Computed values

the copper–ligand dissociation step Cu(CH$_{3}$CH(CH$_{3}$)NC(CH$_{3}$)NC(CH$_{3}$)CH$_{3}$)* → Cu* + CH$_{3}$CH(CH$_{3}$)NC(CH$_{3}$)NC(CH$_{3}$)CH$_{3}$* on the Al/Cu-terminated θ-CuAl$_{2}$(101) slab was studied in harmonic transition-state theory on rev-vdW-DF2 (remark: this method missed its lab check on barriers), where its log10 k$_{fwd}$ (s⁻¹) at 200 °C equals 10.6, its log10 k$_{fwd}$ (s⁻¹) at 300 °C equals 11.0, its log10 k$_{fwd}$ (s⁻¹) at 400 °C equals 11.2 and its log10 k$_{b}$ (s⁻¹ per site, unit coverages) at 300 °C equals 9.0.

an α-In2Se3-type monolayer of AlInS2Se (S-Al-Se-In-S from the bottom) (the polar form is the one with its fourfold metal below, in a form that is polar, but stacked as AbBaC, on its own relaxed lattice) was studied in r²SCAN (remark: not checked against measurements), where its relative energy (polar phase set to zero) equals -12.56 meV per 5-atom cell.

Within optB88-vdW//rev-vdW-DF2, the reaction Mo(CH2CHCH2)Cp(CO)2* → MoCp(CO)2* + CH2CHCH2* on Mo(111) (remark: this method puts whole depositions too far uphill) is found to have an energy of reaction with all species adsorbed separately of -0.57 eV.

Within PBE0-D3(BJ)//ωB97X-D3(BJ), the gas-phase formation of MoH$_{2}$Cl$_{2}$ and SiH$_{3}$Cl from MoHCl$_{3}$ and SiH$_{4}$ via ligand exchange (remark: not checked against measurements) is found to have a molar reaction enthalpy Δ$_{r}$H at T = 298 K of 57.3 kJ/mol.

I-doped wurtzite CdSe (P6₃mc) with 6.25% of the Se sites replaced by I (1.1×10²¹ cm⁻³) (regular array of uncharged dopant atoms, r2SCAN+rVV10-optimized cell of the undoped host, spin-orbit effects omitted) was studied in TASK on r2SCAN geometries (remark: not checked against measurements), where its shift of the valence band maximum on doping, referenced to the host atomic cores equals -0.039 eV, its spectral weight P$_{Km}$(k) of the valence band edge state equals 89 %, its I character of the VBM equals 0.8 %, its energy shift of the bottom of the conduction band on doping, with the cores of the host atoms lined up equals -0.111 eV, its band-unfolding weight of the CBM state equals 97 % and its proportion of the CBM wavefunction residing on I equals 1.2 %.

the reaction Ru(Me-amd)2(CO)2* → Ru(Me-amd)(CO)2* + Me-amd* on Ru(0001) precovered with 4.4 C2H5 per nm² (1.59 nm² cell, Me-amd: N,N'-dimethylacetamidinate) was studied in harmonic transition-state theory on RPBE//rev-vdW-DF2 (remark: the layer rearranges into a higher form than its reference, and a lower one may exist; the search may have missed a lower arrangement of the layer; DFT didn't follow the whole path; may be too fast, as any rise to the separated fragments isn't counted), where its log10 of the reactive sticking probability at 300 °C, assuming no blocking by the layer equals -38.4.

dissociation of adsorbed COOH into CO$_{2}$* and H* on Al-terminated Ni$_{2}$Al$_{3}$(10$\bar{1}$1) was studied in rev-vdW-DF2, where its r(O···H) of the scissile bond in the transition structure equals 1.24 angstrom, its absolute value of the transition-state imaginary frequency, frozen slab equals 1353 cm^-1, its net adsorbate charge at the transition state from Bader analysis equals -1.79 e and its change in forward activation energy on including zero-point energy equals -0.20 eV.

Within r2SCAN molecular dynamics, one impact of a neutral 8 eV He atom on clean W(100) surface (target at 0 K, bombarded at normal incidence, line of incidence 1.29 and 1.64 Å from two W atoms in the top surface plane, depth zero at the highest host atom, negative on the vacuum side) (remark: one trajectory, not a mean) is found to have a rise in potential energy 92.9 fs into the simulation of 0.52 eV.

a vacuum-separated ZrO$_{2}$ (001) slab containing 6 cation planes and constructed from the tetragonal structure (space group P42/nmc) (reference cell for hkl: 3.6 × 3.6 × 5.2 Å, adsorbate loading per face: 1 NH$_{3}$ per 26 Å²) was studied in HSE06 on r2SCAN+rVV10 geometries (remark: not checked against measurements; the film left that phase as it relaxed, and what it became depends on the search; the bare film is only metastable), where its average adsorption energy E$_{ads}$ per NH$_{3}$ molecule, referenced to the clean slab (negative if favourable) equals -1.275 eV.

Ag_i in amorphous TiO$_{2}$ (E$_{F}$ = E$_{CBM}$ − E$_{g}$/2) was studied in PBEsol on r2SCAN geometries (remark: not checked against measurements; a learned potential made the glass), where its most stable charge state equals 1 e.

the aqueous reaction of the F⁻ ion with B(OH)$_{2}$-OSi(OH)$_{3}$ (a cluster representing borosilicate glass) that breaks the B-O bond (A-type (associative) path, +1 explicit H2O, 1 M etchant) was studied in ωB97M-V/C-PCM//B3LYP-D4 (remark: this method missed its lab check; the change with temperature is unreliable; with so few waters the barrier may be far off), where its log10 of the per-bond transition state theory rate in s⁻¹ at 80 °C in 1 M etchant equals 0.6.

Within PBE0-D3(BJ)//ωB97X-D3(BJ), the gas-phase dissociation PtHMe(cod) → PtHMe + cod (cod: 1,5-cyclooctadiene) (remark: not checked against measurements) is found to have a bond strength (BDE, 0 K) of 2.67 eV.